We ran r2SCAN on In incorporated on the Al sublattice (site 2 of 2) in Al3Fe4V (space group P4/mmm, #123) (sublattice concentration 1/12) and found that its DOS within ~0.4 eV of EF is 0.546 states/eV per atom and its maximum atom-resolved spin moment is 2.616 μ_B.